DFT results

When Si replacing Hf neighboring interstitial N in monoclinic HfO2 (q = +3, point group C1) is calculated with r2SCAN, the average N–O bond length over 2 bonds to the defect N is 1.374 Å, the average Si–O bond length over 3 bonds to the defect Si is 1.727 Å and the total spin magnetic moment is 0 μ_B.
We ran PBEsol at r2SCAN's lattice on N on O's site in InGaZnO4 (space group P2/m) (Ga and Zn ordered in rows, charge +4, C1 symmetry) (remark: further local modes may be missing) and found that its average N–O bond length over 2 bonds to the defect N is 1.360 Å.
When Ga replacing Zr neighboring N replacing O in baddeleyite (O2Zr) (net charge +2, oxygen site of coordination number 3, defect symmetry C1) is calculated with PBEsol at r2SCAN's lattice, the average N–O bond length over 2 bonds to the defect N is 1.423 Å.